Simulation summary

Q: What does r²SCAN give for Li2 O6 Ti1 V2 (space group P$\bar{1}$, no. 2)?
A: The average spin moment m$_s$ per V site including the moments it induces is 1.88 μ_B.

Q: What does r2SCAN+rVV10 give for ReF$_6$ (rhenium hexafluoride) (space group Pnma, no. 62)?
A: The average spin moment m$_s$ per Re site including the moments it induces is 1 μ_B.

Task: estimate the r²SCAN result for Gd$_2$Hf$_2$O$_7$ (gadolinium hafnate) (space group Fd$\bar{3}$m, no. 227).
Answer: average spin moment m$_s$ per Gd site including the moments it induces 7 μ_B

Task: estimate the r²SCAN result for Na3OsO4(OH)2 (space group P21/m).
Answer: average spin moment m$_s$ per Os site including the moments it induces 1 μ_B